Simulation summary

With PET-OMat-S (machine-learned potential), we obtain for Pt3Ni3GeSi2 in I-4m2, tetragonal (+1.5% biaxial strain in the (001) plane) a total energy per atom referenced to zero strain of 3.090 meV/atom and an average of the two in-plane principal stresses (tension taken as positive) of 2.136 GPa. Calculations on Mg2CdZn2O5 in R3m, rhombohedral (+1.5% uniaxial strain along [0001]) with PET-OMAD-S (machine-learned potential) yield a total energy per atom referenced to zero strain of 1.407 meV/atom and an axial stress under uniaxial loading (tensile positive) of 2.490 GPa. Calculations on Li2ZrMoO6 in R3 (+4.5% shear strain between [11-20] and [0001]) with PET-OMat-S (machine-learned potential) yield a total energy per atom referenced to zero strain of 3.960 meV/atom and a tangential stress of 2.657 GPa. Calculations on In2AlAsSb2 in Imm2 (+3.6% biaxial strain in the (100) plane, other dimensions held) with PBE+D4 yield a total energy per atom referenced to zero strain of 26.69 meV/atom and an average of the two in-plane principal stresses (tension taken as positive) of 3.588 GPa. Calculations on wurtzite indium phosphide (+2.4% uniaxial strain along [0001]) with PET-OMat-S (machine-learned potential) yield a total energy per atom referenced to zero strain of 5.132 meV/atom and an axial stress under uniaxial loading (tensile positive) of 2.559 GPa. With GGA-PBE, we obtain for SiGeO4 in P21 (+1.5% biaxial strain in the (001) plane) a total energy per atom referenced to zero strain of 0.712 meV/atom and an average of the two in-plane principal stresses (tension taken as positive) of 0.566 GPa. Calculations on TaCr3Si4 in R3, rhombohedral (+3% uniaxial strain along [0001]) with PET-OMat-S (machine-learned potential) yield a total energy per atom referenced to zero strain of 9.618 meV/atom and an axial stress under uniaxial loading (tensile positive) of 7.667 GPa. Calculations on orthorhombic tridymite (silica) in C2221, orthorhombic (+3.38% shear strain between [001] and [010]) with GGA-PBE yield a total energy per atom referenced to zero strain of 1.919 meV/atom and a tangential stress of 1.154 GPa. With PET-OMAD-S (machine-learned potential), we obtain for HfZrN2 in P-6m2, hexagonal (-3% biaxial strain in the (0001) plane) a total energy per atom referenced to zero strain of 35.04 meV/atom and an average of the two in-plane principal stresses (tension taken as positive) of -16.39 GPa. Calculations on In3Ga5Te3Se5 in P3m1, trigonal (+0.8% biaxial strain in the (11-20) plane) with PBE+D3(BJ) yield a total energy per atom referenced to zero strain of 0.478 meV/atom and an average of the two in-plane principal stresses (tension taken as positive) of 0.425 GPa. With GGA-PBE, we obtain for HfTiZr2O8 in P-42m, tetragonal (+3% uniaxial strain along [001], other dimensions held) a total energy per atom referenced to zero strain of 9.030 meV/atom and an axial stress under uniaxial loading (tensile positive) of 8.132 GPa. With PET-OMat-S (machine-learned potential), we obtain for ScTaH2 in Pmmm, orthorhombic (+1.5% biaxial strain in the (001) plane, other dimensions held) a total energy per atom referenced to zero strain of 3.952 meV/atom and an average of the two in-plane principal stresses (tension taken as positive) of 3.558 GPa. With PET-OMat-S (machine-learned potential), we obtain for DyY in P-6m2, hexagonal (+0.8% uniaxial strain along [0001]) a total energy per atom referenced to zero strain of 0.286 meV/atom and an axial stress under uniaxial loading (tensile positive) of 0.370 GPa. Calculations on V2NbTa2C5 in Immm, orthorhombic (+2.4% uniaxial strain along [010], other dimensions held) with MACE-MPA-0 (machine-learned potential) yield a total energy per atom referenced to zero strain of 11.34 meV/atom and an axial stress under uniaxial loading (tensile positive) of 13.83 GPa. With MACE-MPA-0 (machine-learned potential), we obtain for In3AsSb2 in Imm2, orthorhombic (+1.5% uniaxial strain along [100]) a total energy per atom referenced to zero strain of 1.174 meV/atom and an axial stress under uniaxial loading (tensile positive) of 0.731 GPa. With PET-MAD-S 1.6 (machine-learned potential), we obtain for InGaAl2AsP2Sb in Pm, monoclinic (+0.75% shear strain between [001] and [010]) a total energy per atom referenced to zero strain of 0.094 meV/atom and a tangential stress of 0.176 GPa.